Simulation summary

Q: What does DFT (r2SCAN) give for lithium zinc nitride (Li7Zn8N8) [F-43m]?
A: The shear elastic modulus is 87 GPa and the Young's modulus is 213 GPa.

Task: estimate the DFT (r2SCAN) result for titanium tungsten carbide (TiWC2) [R3m].
Answer: shear elastic modulus 233 GPa and Young's modulus 565 GPa

Task: estimate the DFT (r2SCAN) result for niobium vanadium sulfide (NbV2S4) [P2_1/m].
Answer: shear elastic modulus 50 GPa and Young's modulus 120 GPa

Task: estimate the DFT (r2SCAN) result for PbO (lead(II) oxide) [Pnma].
Answer: shear elastic modulus 10 GPa and Young's modulus 25 GPa

Q: What does DFT (r2SCAN) give for the Sm-Cu-Al compound SmCuAl3 [P4/nmm]?
A: The shear elastic modulus is 52 GPa and the Young's modulus is 131 GPa.

Q: What does DFT (r2SCAN) give for CsCu6P2 [P4/mmm]?
A: The shear elastic modulus is 21 GPa and the Young's modulus is 56 GPa.

Q: What does DFT (r2SCAN) give for YZrBe2Si2 [P-3m1]?
A: The shear elastic modulus is 105 GPa and the Young's modulus is 243 GPa.

Q: What does DFT (r2SCAN) give for the Fe-Tc-Tl compound Fe2TcTl [I4/mmm]?
A: The shear elastic modulus is 60 GPa and the Young's modulus is 156 GPa.

Q: What does DFT (r2SCAN) give for As2 S2 Si1 Zn3 [P-4m2]?
A: The shear elastic modulus is 41 GPa and the Young's modulus is 105 GPa.

Q: What does DFT (r2SCAN) give for RbBaHfTaO6 [Cmcm]?
A: The shear elastic modulus is 57 GPa and the Young's modulus is 148 GPa.

Q: What does DFT (r2SCAN) give for the Mg-Pd-Al compound MgPd2Al [Fm-3m]?
A: The shear elastic modulus is 46 GPa and the Young's modulus is 125 GPa.

Task: estimate the DFT (r2SCAN) result for the V-Re compound V4Re [I4/m].
Answer: shear elastic modulus 67 GPa and Young's modulus 183 GPa

Q: What does DFT (r2SCAN) give for Cs2Na2SnSi11As10P2 [Pm]?
A: The shear elastic modulus is 18 GPa and the Young's modulus is 45 GPa.

Task: estimate the r2SCAN+rVV10 result for ZrSiBi [P4/nmm].
Answer: shear elastic modulus 77 GPa and Young's modulus 185 GPa

Q: What does DFT (r2SCAN) give for As8 Ba4 O4 Ta1 Ti7 [Pmmm]?
A: The shear elastic modulus is 45 GPa and the Young's modulus is 114 GPa.

Q: What does DFT (r2SCAN) give for Sr2ZnHfO5 [Ima2]?
A: The shear elastic modulus is 58 GPa and the Young's modulus is 150 GPa.

Task: estimate the r2SCAN+rVV10 result for GeAs4Se8 [F-43m].
Answer: shear elastic modulus 6 GPa and Young's modulus 18 GPa

Task: estimate the r2SCAN+rVV10 result for lithium beryllium indium telluride (LiBe2InTe4) [I-42m].
Answer: shear elastic modulus 22 GPa and Young's modulus 56 GPa

Q: What does r2SCAN+rVV10 give for calcium cadmium oxide (Ca5Cd3O8) [R-3m]?
A: The shear elastic modulus is 68 GPa and the Young's modulus is 174 GPa.

Task: estimate the DFT (r2SCAN) result for Al34(NH)4(NH2)N31 [Cm].
Answer: shear elastic modulus 119 GPa and Young's modulus 296 GPa

Q: What does DFT (r2SCAN) give for cobalt niobium oxide (CoNbO4) [P2/c]?
A: The shear elastic modulus is 81 GPa and the Young's modulus is 218 GPa.

Task: estimate the r2SCAN+rVV10 result for barium technetium bismuth oxide (Ba39TcBi16O16) [Fmm2].
Answer: shear elastic modulus 17 GPa and Young's modulus 43 GPa

Task: estimate the DFT (PBEsol) result for Ta3W8N18 [Amm2].
Answer: shear elastic modulus 185 GPa and Young's modulus 454 GPa

Q: What does DFT (r2SCAN) give for ordered In0.75Ga0.25N [Pmn2_1]?
A: The shear elastic modulus is 67 GPa and the Young's modulus is 176 GPa.